Calculated properties

compound & space group & case & functional & lowest zone-centre optic mode frequency (negative when imaginary) [cm-1] \\
\hline
CsRb3K2As2 & #156 & -1% uniaxial strain along [0001] & SevenNet-0 (machine-learned potential) & 37.01 \\